Within r²SCAN+rVV10, monoclinic Sc2InAlN4 in #6 (+1.5% biaxial strain in the (010) plane) is found to have a volume per atom of 13.7 A^3/atom. Within r²SCAN, orthorhombic Ru2ZnAl3 in #65 is found to have a volume per atom of 13.5 A^3/atom. Within MACE-MPA-0 (machine-learned potential), tetragonal Fe2Co in #139 (at 16 GPa) is found to have a volume per atom of 11.0 A^3/atom. Within HSE, orthorhombic In3AlAs2P2 in #35 is found to have a volume per atom of 25.6 A^3/atom.